Computed values

We ran the study of doping limits (r2SCAN, against HSE06's band edges) on CuGaTeSe (space group Cc) and found that its n-type doping limit below the conduction-band bottom is 0.50 eV and its p-type doping limit above the valence-band top is -0.25 eV. We ran the study of doping limits (r2SCAN, against HSE06's band edges) on c-Zr3N4 (space group I-43d) and found that its n-type doping limit below the conduction-band bottom is -0.10 eV and its p-type doping limit above the valence-band top is 0.20 eV. We ran the study of doping limits (r2SCAN+rVV10, against HSE06's band edges) on Mg3HgTe4 (space group P-43m) and found that its n-type doping limit below the conduction-band bottom is 0.03 eV, its p-type doping limit above the valence-band top is 0.36 eV and its lower doping limit is 0.03 eV. We ran the study of doping limits (r2SCAN, against HSE06's band edges) on Ga₂GeS (space group I4̄2d) and found that its n-type doping limit below the conduction-band bottom is 0.28 eV, its p-type doping limit above the valence-band top is 0.21 eV and its higher doping limit is 0.28 eV. When MgSb₂O₄ (space group P4₂/mbc) is calculated with the study of doping limits (r2SCAN, against HSE06's band edges), the n-type doping limit below the conduction-band bottom is 0.02 eV and the p-type doping limit above the valence-band top is 0.97 eV. We ran the study of doping limits (r2SCAN, against HSE06's band edges) on NaCuTe (space group P4/nmm) and found that its n-type doping limit below the conduction-band bottom is 1.44 eV and its p-type doping limit above the valence-band top is -0.66 eV. When CdGa4Sb4Se (space group R3m) is calculated with the study of doping limits (r2SCAN, against HSE06's band edges), the n-type doping limit below the conduction-band bottom is -0.159 eV and the p-type doping limit above the valence-band top is -0.47 eV. We ran the study of doping limits (r2SCAN, against HSE06's band edges) on TiSnO₄ (space group P4̄2₁m) and found that its n-type doping limit below the conduction-band bottom is -0.12 eV and its p-type doping limit above the valence-band top is 1.34 eV. We ran the study of doping limits (r2SCAN+rVV10, against HSE06's band edges) on PbSn4Te5 (space group I4/mmm) and found that its n-type doping limit below the conduction-band bottom is 0.33 eV and its p-type doping limit above the valence-band top is -0.85 eV. We ran the study of doping limits (r2SCAN+rVV10, against HSE06's band edges) on Ga₅As₃Te₃ (space group Pmm2) and found that its n-type doping limit below the conduction-band bottom is 0.16 eV and its p-type doping limit above the valence-band top is -0.79 eV. When Li₃BS₃ (space group Pnma) is calculated with the study of doping limits (r2SCAN, against HSE06's band edges), the n-type doping limit below the conduction-band bottom is 1.481 eV and the p-type doping limit above the valence-band top is 0.70 eV. We ran the study of doping limits (r2SCAN, against HSE06's band edges) on orthorhombic perovskite SrPbO₃ and found that its n-type doping limit below the conduction-band bottom is -1.23 eV and its p-type doping limit above the valence-band top is 1.07 eV. When Hg₂ZnSe₃ (space group Cc) is calculated with the study of doping limits (r2SCAN+rVV10, against HSE06's band edges), the n-type doping limit below the conduction-band bottom is -0.62 eV, the p-type doping limit above the valence-band top is -0.15 eV and the lower doping limit is -0.62 eV. We ran the study of doping limits (r2SCAN+rVV10, against HSE06's band edges) on Pb2Sb2Te4S (space group P-3m1) and found that its n-type doping limit below the conduction-band bottom is 0.372 eV and its p-type doping limit above the valence-band top is -0.18 eV. We ran the study of doping limits (r2SCAN, against HSE06's band edges) on Ca₂In₂O₅ (space group Pnma) and found that its n-type doping limit below the conduction-band bottom is -0.27 eV and its p-type doping limit above the valence-band top is 0.99 eV. We ran the study of doping limits (r2SCAN, against HSE06's band edges) on Mg₈ZnN₆ (space group C2/m) and found that its n-type doping limit below the conduction-band bottom is 0.23 eV.